Within PET-MAD-S 1.6 (machine-learned potential), a neutral Ta monovacancy (V_Ta) (next to 1 S and 5 Se) in Hf3Ta2S2Se8 [Cm] (30-atom supercell, referenced to the pure elements) (remark: doubtful: it includes the strain energy of another functional's geometry) is found to have a defect formation energy of 3.6 eV.
A neutral vanadium monovacancy (v_V) in hafnium vanadium aluminum carbide (Hf3VAl2C2) [P3m1] (32-atom supercell, referenced to the pure elements) was studied in MS0 (remark: doubtful: it includes the strain energy of another functional's geometry), where its defect formation energy equals 3.8 eV.
Within DFT-LDA, a neutral As-on-P antisite defect (As_P) in ordered AlP0.4As0.2Sb0.4 [Imm2] (70-atom supercell, referenced to the pure elements) (remark: doubtful: it includes the strain energy of another functional's geometry) is found to have a defect formation energy of 0.1 eV.
Within PET-MAD-S 1.6 (machine-learned potential), a neutral La monovacancy (V_La) in magnesium lanthanum copper silicide (MgLaCu2Si2) [C2/m] (24-atom supercell, referenced to the pure elements) is found to have a defect formation energy of 4.5 eV.
A neutral Zr monovacancy (V_Zr) (4-fold site) in zirconium gallium carbide (Zr4GaC2) [Cmcm] (42-atom supercell, referenced to the pure elements) was studied in GGA-PBEsol, where its defect formation energy equals 6.5 eV.
A neutral Ge-on-Sn antisite defect (Ge_Sn) (site 2 of 4) in tin germanide (Sn2Ge5) [P1] (supercell of 28 atoms, under tin-rich conditions) was studied in r²SCAN, where its defect formation energy equals -0.1 eV.
Within r²SCAN, a neutral Mn-on-Co antisite defect (Mn_Co) (next to 2 Co, 4 Mn and 6 Ni) in Mn-Co-Ni compound Mn3Co4Ni5 [Amm2] (24-atom supercell, referenced to the pure elements) (remark: doubtful) is found to have a defect formation energy of -0.1 eV.
A neutral As interstitial in Ta2Nb2As5P3 [Cm] (36-atom cell, from the pure elements) was studied in GGA-PBEsol (remark: doubtful: a label or description may not fit the structure that was computed), where its defect formation energy equals 4.0 eV.